DFT results

compound	space group	case	method	remark	result	expt.
hexagonal MoTaS2Se2	P-6m2	neutral Mo_Ta, supercell size: 24 atoms	PBE+D3(BJ)	doubtful	density of states within about 0.4 eV of the Fermi level 0.332 states/eV per atom	-
KF	Fm-3m	(110) surface, 15.0 Å film	DFT (LDA)	-	theoretical smallest direct gap 4.862 eV	bulk KF (NaCl structure, Fm-3m): band gap 11.0 eV (approximate value)
hexagonal LiYGa4	P-6m2	Hf_Y, 16.7% Hf doping	DFT (r2SCAN)	doubtful	density of states within about 0.4 eV of the Fermi level 0.161 states/eV per atom	-
Cd4Zn4S6TeSe	Fmm2	-	PET-OMat-S (machine-learned potential)	-	formation energy -0.66 eV per atom	-